First-principles data

Formula, Symmetry, System, Theory, Electronic DOS in a window of about ±0.2 eV centered on the Fermi energy [states/eV per atom]
Zr₄AuAs (zirconium gold arsenide), "P4/mcc, no. 124", "(101) surface plane, 6.3 Å slab", PBEsol, 1.218